crystal & space group & theory & magnetic moment [μ_B/atom] \\
\hline
Fe3Ba3Se7 & No. 186 & r²SCAN+rVV10 & 0.00 \\
VSrSiO5 & No. 15 & r²SCAN+U & 0.00 \\
FePO4-II & - & r²SCAN+U & 0.00 \\
SrNi2(PO4)2·2H2O & C2/m & r²SCAN+U & 0.00 \\